DFT results

* o-hafnium oxide [Pca2₁], N–Zr defect pair (N_O–Zr_Hf), charge 0, spin 1/2, on the O site with 3 Hf at a mean 2.10 Å, about C1 symmetry, nucleus: Hf with 1 N at 2.10 Å and 6 O at 2.11 to 2.24 Å, 2.1 Å from the atom with the most spin: r²SCAN on HSE06 geometries (remark: the electron may be partly the host's own) atomic spin population (Voronoi partitioning) -0.004 electrons
* 4H-silicon carbide, interstitial Ta (Taᵢ), 4H polytype, charge +2, spin 1/2, about Cs symmetry, nucleus: Si with 3 C at 1.76 to 1.92 Å and 1 Ta at 2.26 Å, 2.26 Å from the atom with the most spin: DFT-HSE06 atomic spin population (Voronoi partitioning) -0.012 electrons, site-projected net spin of s character (PAW sphere) -0.001 electrons, local p-channel spin population (PAW-sphere projection) -0.009 electrons, atomic d spin population ρ_d (PAW sphere) 0.001 electrons